Computed values

HgPSe3 (space group C2/c), free-standing 2D crystal, 2-layer slab; r2SCAN+D3(BJ); cleavage energy 0.3 J/m2
BiSbTe3 (space group P2/m), sheet, 2 layers; PET-MAD-S 1.6+D3(BJ) (machine-learned potential); cleavage energy 0.3 J/m2